Simulation summary

Compound; Symmetry; System; Theory; Result
AlVO3; R32, rhombohedral; -; HSE06; E_f -2.93 eV atom⁻¹
In5AlO4; P-1, triclinic; -; r2SCAN; "crystallographic density D_x 6.65 g/cm^3; energy above the lowest-energy combination of other phases 31 meV per atom; E_coh 4.26 eV atom⁻¹; electronic DOS g(E_F) 0.15 per eV per atom"
Cu2ZnSiSeS3; Cm; -; r2SCAN; volume per atom 18.6 Å³ per atom
LiTi2(PO4)3; R-3c; -; the RPA on formation and cohesion (on r2SCAN's orbitals); cohesive energy in the random-phase approximation 5.47 eV atom⁻¹
Ta2ON2; P-4m2, tetragonal; -; r2SCAN; volume per atom 10.2 Å³ per atom
Cu2TiO3(SeO3); Pbcm, orthorhombic; -; r2SCAN+rVV10; "crystallographic density D_x 4.85 g/cm^3; energy above the lowest-energy combination of other phases 51 meV per atom; E_coh 4.84 eV atom⁻¹"
germanium diphosphide (GeP2); Pbam, orthorhombic; -; evGW0; computed band gap 2.15 eV
Cu3Cr2F17; C2/m, monoclinic; -; r2SCAN+rVV10; volume per atom 11.5 Å³ per atom
NiMnF4; I41md, tetragonal; -; r2SCAN+U; E_f -2.62 eV atom⁻¹
cuprite-type disilver oxide; -; -; r2SCAN; net spin moment 0.00 μB per atom
Mg2Ni2H; Cmce; (010) surface, no spin; r2SCAN; surface energy γ 1.17 J m-2
SrGa4O7; C2/c, monoclinic; -; r2SCAN; bulk modulus B 102 GPa